DFT results

1. AsCd₄Cu₇ (space group Pnnm, no. 58), at the r2SCAN equilibrium geometry, lattice constants ordered c < a < b: r²SCAN + Boltzmann transport with a constant relaxation time (remark: this method missed its lab check on Hall coefficients for a constant mean free path; a component's sign depends on the scattering that is assumed) ordinary R_H at 295 K (H ∥ a, low-field limit, negative if electron-like) -0.274 ×10⁻¹⁰ m³/C, 295 K ordinary Hall coeff. (low field, B along b, − for electrons, + for holes) 0.590 ×10⁻¹⁰ m³/C, normal Hall coefficient at 295 K in a weak magnetic field parallel to c (negative for n-type conduction) -0.213 ×10⁻¹⁰ m³/C, ordinary Hall effect (OHE) coefficient averaged over orientations at 295 K (weak field, negative for electrons) 0.034 ×10⁻¹⁰ m³/C
2. TaTe₄ (space group P4/mcc, no. 124), relaxed using the r2SCAN functional: r²SCAN + spin-orbit coupling + Boltzmann transport with a constant relaxation time (remark: the same calculation in r2SCAN missed its lab check on Hall coefficients for a constant mean free path; without dispersion, so weakly bound layers or chains may lie too far apart; so anisotropic that a polycrystal's value can lie far from the mean) ordinary R_H at 295 K (H ∥ a, low-field limit, negative if electron-like) -5.84 ×10⁻¹⁰ m³/C, normal Hall coefficient at 295 K in a weak magnetic field parallel to c (negative for n-type conduction) -37.2 ×10⁻¹⁰ m³/C, ordinary Hall effect (OHE) coefficient averaged over orientations at 295 K (weak field, negative for electrons) -16.3 ×10⁻¹⁰ m³/C
3. antiperovskite CSc₃Sn, relaxed using the r2SCAN functional: HSE06 + Boltzmann transport with a constant mean free path (remark: the same calculation in r2SCAN missed its lab check) 295 K ordinary Hall coeff. (low field, − for electrons, + for holes) -3.78 ×10⁻¹⁰ m³/C
4. IrLaSi (space group P2₁3, no. 198), relaxed using the r2SCAN functional: PBEsol + Boltzmann transport with a constant relaxation time (remark: the same calculation in r2SCAN missed its lab check on Hall coefficients for a constant mean free path) 295 K ordinary Hall coeff. (low field, − for electrons, + for holes) 7.75 ×10⁻¹⁰ m³/C